DFT results

a-HfO2 with an OH site density of 6.7 sites/nm², reaction O-H* + HfCp(NMe2)3 → O-Hf(C5H5)(NMe2)2* + HNMe2 (HfCp(NMe2)3 = (cyclopentadienyl)tris(dimethylamido)hafnium) at a full inhibitor layer of 1-octanethiol (bound by OctSH + OH* → C8H17S* + H2O; 4.2 per nm²), 10 Pa gas pressure, 1.19 nm² cell | transition-state theory on HSE06-D3(BJ)//r2SCAN+rVV10 (remark: not checked against measurements; from a constrained structure, not a true saddle; one patch of a glass that a learned potential made; the final products' energy is unknown; with estimated vibrations) | log10 of the net rate per site in s⁻¹, ignoring competing reactions (150 °C): -147.7 | log10 of the net rate per site in s⁻¹, ignoring competing reactions (250 °C): -120.9 | log10 of the net rate per site in s⁻¹, ignoring competing reactions (350 °C): -102.6